optB88-vdW//rev-vdW-DF2 gives Ta(N(CH3)2)2 adsorbed on N-terminated ε-TaN(10-11) (remark: the same calculation in rev-vdW-DF2 missed its lab check) a formation energy ΔE_f with respect to solid tantalum and gaseous CH4, NH3 and H2 of 0.91 eV.
HSE predicts that interstitial H near the a-Al2O3/a-InGaZnO4 interface (0.8 Å into the amorphous InGaZnO4 from interface 1, bonded to 1 O at charge +1, bonded to 1 Ga + 1 Zn at charge -1, Fermi level at the VBM of amorphous InGaZnO4, against H2 molecules) (remark: one site in one model; not checked against measurements) has a formation energy of the defect with charge q = +1 of -3.71 eV and a formation energy of the defect with charge q = -1 of 4.34 eV.
rev-vdW-DF2 gives Rh(PF3)3(ads) on Rh(111) (remark: this method missed its lab check; a bond is so stretched that an adsorbate may be little more than its pieces; some starts fell apart, so it may be short-lived) a formation energy ΔE_f with respect to solid rhodium and gaseous HF, PH3 and H2 of -7.78 eV.
optB88-vdW//rev-vdW-DF2 predicts that SiHCH3(ads) on Ru(0001) (remark: the same calculation in rev-vdW-DF2 missed its lab check; a bond is so stretched that an adsorbate may be little more than its pieces) has an E_f [CH4(g)/SiH4(g)/H2(g) reference] of -1.89 eV.
HSE06 (relaxed in HSE06) predicts that amorphous InGaZnO4 containing one interstitial O2 molecule (at a site beside a void where it rests at charge 0 as a triplet O2 molecule, with O bonded to no metal, and O bonded to no metal, Fermi level at the conduction band minimum, against O2 gas) (remark: a learned potential made the glass; not checked against measurements, and a related check on crystals missed; without dispersion; one site in one model; includes a lasting rearrangement of the glass) has a formation energy at charge -1 of -0.18 eV and a formation energy at charge -2 of -0.65 eV.
r²SCAN+rVV10//rev-vdW-DF2 gives MoO(OH)Cl2(ads) on Mo(111) (remark: the same calculation in rev-vdW-DF2 missed its lab check; some starts fell apart, so it may be short-lived) a formation energy ΔE_f with respect to solid molybdenum and gaseous HCl, H2O and H2 of -7.29 eV.
rev-vdW-DF2 gives CHCHCHC adsorbed on Si-terminated C49-TiSi2(021) (axes a < c < b) (remark: this method missed its lab check) a formation energy w.r.t. CH4(g) + H2(g) of 4.30 eV.
optB88-vdW//rev-vdW-DF2 predicts that CHCHO(ads) on Ni(111) (remark: the same calculation in rev-vdW-DF2 missed its lab check) has an E_f [CH4(g)/H2O(g)/H2(g) reference] of 2.33 eV.
r²SCAN+rVV10//rev-vdW-DF2 gives Mo(NH2)(CO)3 bound to the (001) face of β-Mo2N terminated by both molybdenum and nitrogen (remark: the same calculation in rev-vdW-DF2 missed its lab check) a formation energy referenced to solid Mo and gas-phase CH4, H2O, NH3 and H2 of 3.13 eV.
r²SCAN predicts that F occupying the oxygen site in amorphous 5:1:6 In-Ga-Zn oxide (at an O site originally bonded to Zn at 2.02 Å, Zn at 2.03 Å, In at 2.17 Å, In at 2.19 Å, Fermi level at the conduction band minimum, against ½F2 and ½O2) (remark: a learned potential made the glass; not checked against measurements; one site in one model) has a formation energy at charge +1 of -1.52 eV.
DD-PBE0 gives N on O's site in amorphous Ga-Zn oxide (Ga:Zn = 1:2) (at an O site originally bonded to Ga at 1.87 Å, Zn at 1.99 Å, Zn at 2.20 Å, Zn at 2.21 Å, Fermi level at the conduction band minimum, against ½N2 and ½O2) (remark: a learned potential made the glass; not checked against measurements, and a related check on crystals missed; one site in one model) a formation energy at charge +1 of 6.57 eV and a formation energy at charge -1 of 2.67 eV.
rev-vdW-DF2 predicts that C2H5 on Al/Ir-terminated IrAl(110) (remark: this method missed its lab check) has a formation energy w.r.t. CH4(g) + H2(g) of 1.03 eV.
RPBE//rev-vdW-DF2 predicts that Ti(N(CH3)2) on the N/Ti-terminated TiN(100) surface (remark: the same calculation in rev-vdW-DF2 missed its lab check) has a formation energy ΔE_f with respect to solid titanium and gaseous CH4, NH3 and H2 of 3.54 eV.
r²SCAN predicts that N on O's site in amorphous Ga-Zn oxide (Ga:Zn = 2:1) (at an O site originally bonded to Ga at 1.86 Å, Ga at 1.92 Å, Ga at 2.02 Å, Fermi level at the conduction band minimum, against ½N2 and ½O2) (remark: a learned potential made the glass; not checked against measurements, and a related check on crystals missed; a single hole may be bound too weakly; one site in one model) has a formation energy at charge 0 of 4.52 eV.
r²SCAN+rVV10//rev-vdW-DF2 predicts that H(ads) on Ir(111) predosed with F to 11.6 atoms per nm² (1.03 nm² cell) (remark: the same calculation in rev-vdW-DF2 missed its lab check on clean surfaces) has an E_form (ref. H2(g)) of -0.55 eV and a change in adsorbate binding energy from the clean surface (positive = weakened, negative = strengthened) of 0.07 eV.
r²SCAN gives an interstitial H2 in amorphous InGaZnO_x (In:Ga:Zn = 1:1:2) (mean over sites beside voids, Fermi level at the conduction band minimum, against H2 gas) (remark: a learned potential made the glass; not checked against measurements) an energy to form the defect with net charge 0 and H2 intact of 0.11 eV.
optB88-vdW//rev-vdW-DF2 predicts that Ta(CH3)I4 adsorbed on the (110) facet of Al3Ta with Al as the terminating layer (remark: the same calculation in rev-vdW-DF2 missed its lab check) has a formation energy ΔE_f with respect to solid tantalum and gaseous CH4, HI and H2 of -4.57 eV.
r²SCAN predicts that an O vacancy near the interface of amorphous HfO2 on amorphous In3GaZn2O8 (0.7 Å into the amorphous In3GaZn2O8 from interface 2, at a site bonded to 1 Hf + 3 In, Fermi level at the VBM of amorphous In3GaZn2O8, against O2 molecules) (remark: one site in one model; not checked against measurements) has a formation energy of the defect with charge q = +1 of 2.63 eV and a formation energy of the defect with charge q = 0 of 3.93 eV.
optB88-vdW//rev-vdW-DF2 predicts that CH3C on Al/Co-terminated CoAl(110) (remark: the same calculation in rev-vdW-DF2 missed its lab check) has a formation energy w.r.t. CH4(g) + H2(g) of 1.23 eV.
HSE gives H at an interstitial site in amorphous In-Zn oxide (In:Zn = 1:3 at. ratio) (mean over 3 sites with 1 In + 1 Zn around the hydroxyl's O, Fermi level at the conduction band minimum, against ½H2) (remark: a learned potential made the glass; not checked against measurements) a formation energy at charge +1 of -1.11 eV.
RPBE//rev-vdW-DF2 predicts that Co(CH3NC(CH3)NCH2) on the Co(0001) surface (remark: the same calculation in rev-vdW-DF2 missed its lab check) has a formation energy ΔE_f with respect to solid cobalt and gaseous CH4, NH3 and H2 of 6.33 eV.
optB88-vdW//rev-vdW-DF2 predicts that CH3C(CH)N on Al/Ni-terminated NiAl(110) (remark: the same calculation in rev-vdW-DF2 missed its lab check) has an E_f [CH4(g)/NH3(g)/H2(g) reference] of 3.06 eV.
optB88-vdW//rev-vdW-DF2 gives RhCp adsorbed on Si-terminated MnP-type RhSi(011) (axes b < a < c) (remark: the same calculation in rev-vdW-DF2 missed its lab check) an E_form (ref. Rh(s), CH4(g), H2(g)) of 4.45 eV.
optB88-vdW//rev-vdW-DF2 gives CH3C(CH)CH3 adsorbed on Al-terminated Al3Ti(110) (remark: the same calculation in rev-vdW-DF2 missed its lab check) a formation energy w.r.t. CH4(g) + H2(g) of 3.00 eV.
rev-vdW-DF2 gives CH3CH(CH3)NCHCNC(CH2)CH3 adsorption on Ni-terminated δ-Ni2Si(100), axes ordered b < a < c (remark: this method missed its lab check) an E_f [CH4(g)/NH3(g)/H2(g) reference] of 7.10 eV.
r²SCAN+rVV10//rev-vdW-DF2 predicts that CH3C(CH2)C(CH3)CH3 adsorbed on Ru/Si-terminated CsCl-type RuSi(110) (remark: the same calculation in rev-vdW-DF2 missed its lab check) has a formation energy w.r.t. CH4(g) + H2(g) of 4.66 eV.
r²SCAN+rVV10//rev-vdW-DF2 predicts that CH3CH(CH3)NCH adsorbed on the (111) facet of CoSi2 with Si as the terminating layer (remark: the same calculation in rev-vdW-DF2 missed its lab check) has an E_f [CH4(g)/NH3(g)/H2(g) reference] of 3.12 eV.
HISS predicts that F on O's site in amorphous In-Ga-Zn oxide (In:Ga:Zn = 2:1:1) (at an O site originally bonded to Ga at 1.86 Å, Ga at 1.88 Å, Zn at 2.10 Å, In at 2.14 Å, Fermi level at the conduction band minimum, against ½F2 and ½O2) (remark: a learned potential made the glass; not checked against measurements; one site in one model; includes a lasting rearrangement of the glass) has a formation energy at charge -1 of 2.92 eV.
HISS predicts that one H sitting in an O vacancy of amorphous In-Zn oxide having In:Zn = 1:5 (mean over sites, Fermi level at the conduction band minimum, against ½O2 and ½H2) (remark: a learned potential made the glass; not checked against measurements) has a formation energy at charge +1 of 3.34 eV.
r²SCAN+rVV10//rev-vdW-DF2 predicts that CH3O adsorbed on Si-terminated Mo5Si3(110) (remark: the same calculation in rev-vdW-DF2 missed its lab check) has an E_f [CH4(g)/H2O(g)/H2(g) reference] of -0.05 eV.
optB88-vdW//rev-vdW-DF2 predicts that Cu(cod) adsorbed on Cu(111) (cod: 1,5-cyclooctadiene) (remark: the same calculation in rev-vdW-DF2 missed its lab check) has an E_form (ref. Cu(s), CH4(g), H2(g)) of 7.27 eV.
HISS predicts that an interstitial H2O (molecular or as 2 OH) in a-In-Ga-Zn-O with In:Ga:Zn = 5:1:3 (at a site beside a void where it rests at charge 0 as two hydroxyls, with O bonded to Zn at 1.93 Å, In at 2.14 Å, and O bonded to In at 2.18 Å, Zn at 2.22 Å, In at 2.25 Å, Fermi level at the conduction band minimum, against water vapour) (remark: a learned potential made the glass; not checked against measurements, and a related check on crystals missed; without dispersion; one site in one model) has a formation energy at charge 0 of -0.71 eV.